First-principles data

ωB97M-V/SMD//B3LYP-D4 with 12 explicit outer waters predicts that the aqueous equilibrium [Sn(H2O)5]²⁺ + C10H12N2O8⁴⁻ ⇌ [Sn(C10H12N2O8)]²⁻ + 5 H2O (ligand, in any protonation state: ethylenediaminetetraacetate) (remark: this method missed its lab check; the method's mean absolute error on like measurements is 2.5 log units) has a log K for binding at 25 °C of 29.7 and a standard molar Gibbs energy of reaction at 25 °C of -169.3 kJ mol⁻¹.
r2SCAN+rVV10 gives the band of the rock of CH2 bonded to C and Ir (mixed with the skeletal bend at C bonded to three C and Ru; twist of CH2 bonded to C and Ir; one mode per cell) at the reacting site after the step Ru(EtCp)2 → C14H17Ru* + H* (Ru(EtCp)2 dissociates at a C-H bond of an ethyl's CH3) on clean Ir(111) surface (slab model with a cell area of 1.0 nm²) (remark: the product may have lower forms) a contribution of the assigned motion to the band of 35 %.